Calculated properties

## β-Si<sub>3</sub>N<sub>4</sub>(0001) surface with 6.0 NH<sub>2</sub> and 6.0 NH groups per nm², surface N atom (bonded to H and Si, and to Si of the adsorbate; level with the adsorbate-free surface's top heavy atom) beside the adsorbed product of the step N-H* + N-SiCl3* → (N)2SiCl2* + HCl (earlier: SiCl4 binds at N-H and loses Cl as HCl), coverage 0.67 per nm²
r2SCAN on r2SCAN+rVV10 geometries results
remark: the product may have lower forms
Bader charge of N (ground state): -1.97 e
Bader charge of N (with the core hole, counting its charge): -1.55 e

## dehydrated amorphous SiO<sub>2</sub> with strained, exposed Si sites and 1.4 free OH/nm², N atom (bonded to H and 2 Si, and to Si of the surface) of intact adsorbed SiMe3(NHSiMe3), coverage 0.69 per nm²
r2SCAN on r2SCAN+rVV10 geometries results
remark: one small patch, and a learned potential made the glass; the surface is metastable, as it has a lower form
Bader charge of N (ground state): -1.99 e
Bader charge of N (with the core hole, counting its charge): -1.59 e
adsorbate's gain of Bader electrons with the core hole (which overstates the charge transfer): 0.15

## AlN(0001) surface with 3/4 of the topmost Al atoms terminated by NH<sub>2</sub> and the remaining 1/4 by NH<sub>3</sub>, surface N atom (bonded to 3 H and Al; donating an H bond to F, donating 3 H bonds to N; level with the adsorbate-free surface's top heavy atom) beside reacted XeF2 (split into Xe (with no bond to the surface), F (with no bond to the surface) and F (on Al)), coverage 1.00 per nm²
r2SCAN on r2SCAN+rVV10 geometries results
remark: the slab has an unscreened polarization field; other products may be lower
Bader charge of N (ground state): -1.58 e
Bader charge of N (with the core hole, counting its charge): -1.45 e

## bare Ru(0001), N atom (bonded to 2 C and Hf, and to Ru of the surface; one of 3 alike) of intact adsorbed HfCp(NMe2)3, coverage 0.99 per nm²
r2SCAN on r2SCAN+rVV10 geometries results
Bader charge of N (ground state): -1.22 e
Bader charge of N (with the core hole, counting its charge): -1.19 e
adsorbate's gain of Bader electrons with the core hole (which overstates the charge transfer): 0.68